formula & space group & case & method & remark & result \\
\hline
midpoint of the 1/6[11-2](111) slip path in a random fcc Cu0.833Al0.167 alloy & - & unsegregated & r2SCAN & rough & expansion normal to the fault 0.05 Å \\
gas-phase dissociative ionization e⁻ + RhCp(C2H4)(CO) → RhCp(CO) + C2H4⁺ + 2 e⁻ & - & - & r2SCAN-D4//ωB97X-D3(BJ) & not checked against measurements; a ground state's spin is unsure & thermochemical threshold energy at 0 K 12.35 eV \\
amorphous multicomponent oxide with In, Ga and Zn cations in a mole ratio of 3:1:2 & - & Zn atom (bonded to 3 O; to 4 O without the defect; 1.93 Å from the defect) at an O vacancy (charge 0; the missing O was bonded to 1 In, 1 Ga and 2 Zn; nearest metals Ga at 1.7 Å, Zn at 1.8 Å, Zn at 1.9 Å, In at 2.6 Å and Ga at 3.3 Å) & LAK on r2SCAN geometries & such values missed their lab check; a learned potential made the glass & quadrupole coupling C_Q of ⁶⁷Zn -18.6 MHz \\
monoclinic P21/c Hf0.5Zr0.5O2 doped with 3.12% Si on the cation sites & - & zero stress, one Zr16Hf15SiO64 special quasirandom structure (SQS) & PBEsol & - & mean static permittivity (at fixed strain) 19.2; lowest principal static permittivity (at fixed strain) 16.1; middle principal static permittivity (at fixed strain) 19.6; highest principal static permittivity (at fixed strain) 21.9 \\
aqueous silicon oxynitride etch step in which water breaks the Si-O bond of the model cluster Si(NH2)3-OSiH3 with the help of H3PO4 & - & microsolvated by 3 extra waters, 1 mol/L etchant, associative route & ωB97M-V/SMD//B3LYP-D4 & this method missed its lab check & electronic energy of the product complex relative to the separated reactants -129.8 kJ/mol \\
Ge-Ge bond oxidation by HO2⁻ in water (Ge cluster model GeF3-GeH3) & - & 1 M etchant, +3 explicit H2O, multi-step oxidation & PBE0-D3(BJ)/SMD//B3LYP-D4 & this method missed its lab check & Gibbs energy of the fifth intermediate relative to the separated reactants (adduct, 25 °C) 12.7 kJ/mol; Gibbs energy of the sixth transition state relative to the separated reactants (Ge-O forms, Ge-Ge breaks and Ge-O breaks, 25 °C) 21.7 kJ/mol; Gibbs energy of the sixth intermediate relative to the separated reactants (with the bond broken and nothing in its place, 25 °C) -50.5 kJ/mol; Gibbs energy of the seventh transition state relative to the separated reactants (Ge-O forms, O-O breaks and H transfer, 25 °C) 15.7 kJ/mol; Gibbs energy of the product complex relative to the separated reactants (25 °C) -413.4 kJ/mol \\
Ru(0001), with a quarter layer of O in hcp hollows (2×2) & - & etch step *Ru + *OH + HCl(g) → *Ru-Cl + H2O(g) (HCl turning OH into H2O; once the site has reacted with 1 HCl), 1.01 nm² cell & RPBE//r2SCAN+rVV10 & not checked against measurements; a better way to the gas may need less & desorption energy of the gaseous product -0.17 eV \\
In-Zn-O in the amorphous phase (In:Zn at. ratio 1:3) & - & In atom (with a share of the trapped electrons; neighbours O at 2.08, 2.16 and 2.20 Å; nearest metal Zn at 2.57 Å; 4.0 Å from the defect) at interstitial H (charge -1; as a hydroxyl; nearest metals Zn at 2.2 Å, Zn at 2.3 Å, Zn at 2.4 Å, Zn at 2.6 Å and In at 2.8 Å) & r2SCAN & a learned potential made the glass; it may ionize in a larger cell; metals trap two of the electrons, and in HSE06 such forms are almost never as stable as charge +1 & gain of s electrons in the atom's sphere (relative to the same atom without the defect) 0.21 \\
WSi2 (tungsten disilicide) & #139 & point defect Co_W & optB86b-vdW on r2SCAN geometries & not checked against measurements; may not be converged with the cell's size; the lone guest isn't fully relaxed & solution energy (against bulk Co and bulk W) 1.48 eV \\
L10 PdCd & - & (001) single crystal, transport along [100], fully diffuse surface scattering (p = 0) & r2SCAN + a Boltzmann size-effect model & not checked against measurements; its bulk resistivity comes from a calculation that missed its lab check & square-wire resistivity at 295 K (5 nm wide) 45.9 μΩ cm; square-wire resistivity at 295 K (10 nm wide) 25.4 μΩ cm; square-wire resistivity at 295 K (20 nm wide) 14.8 μΩ cm \\
gaseous SbBr2 & - & name: antimony dibromide & binary-encounter-Bethe (BEB) theory on Hartree-Fock orbitals with an ωB97M-V threshold & not checked against measurements & total electron-impact ionization cross section at 70 eV 12.3 Å²; total electron-impact ionization cross section at 100 eV 11.3 Å²; total electron-impact ionization cross section at 200 eV 8.30 Å²; total electron-impact ionization cross section at 500 eV 4.57 Å²; total electron-impact ionization cross section at 1000 eV 2.70 Å² \\
TaC (tantalum monocarbide) & #225 & point defect Zn_i & RPBE on r2SCAN geometries & not checked against measurements & solution energy (against bulk Zn) 8.20 eV \\
t-Hf0.5Zr0.5O2 (101) slab in vacuum (P42/nmc, 6 cation layers) & - & indexed on a 3.6 × 3.6 × 5.2 Å cell, Hf and Zr in alternate planes, bare, doped with 2 N for O and 1 O vacancy per 45 Å² cell, dopants in the outermost cation layer & LDA on r2SCAN+rVV10 geometries & the same calculation in r2SCAN+rVV10 missed its lab check; the doped film is only metastable; the doped film is only metastable with the dopants in the middle & segregation energy from the film's middle (negative if favorable) -0.261 eV per N \\
charge-compensated Gd/Ce co-doped polar orthorhombic ZrO2 (Pca2_1) with Gd on 6.25% and Ce on 3.12% of cation sites and vacancies on 1.56% of O sites & - & zero stress, one Zr29Gd2CeO63 SQS supercell, coherent switching, oxygen moving across the cation planes, Pbcm pathway & r2SCAN & the same calculation in r2SCAN+rVV10 missed its lab check; real films switch at far lower fields & intrinsic coercive field from the path's steepest slope (forward) 14.2 MV/cm; intrinsic coercive field from the path's steepest slope (backward) 17.5 MV/cm \\
self-trapped hole center in the peroxide configuration (q = +2) in a low-density (5.24 g/cm³) a-InGaZnO4 model & - & avg. of sites at the VB top, EF at the CB bottom, vs. perfect film & r2SCAN & a learned potential made the glass; not checked against measurements, and a related check on crystals missed & formation energy (charge +2) 3.30 eV \\
vacant Ge site near the interface between a pseudomorphic Si0.75Ge0.25 layer and its Si(001) substrate & - & 3.4 Å into Si0.75Ge0.25 from interface 1, local environment 2 Ge + 2 Si & TASK & one site in one model; includes a wider rearrangement of the stack; the same calculation in HSE06 missed its lab check & effective correlation energy U (charge +1) -0.12 eV; effective correlation energy U (charge 0) 0.69 eV; effective correlation energy U (charge -1) 0.24 eV \\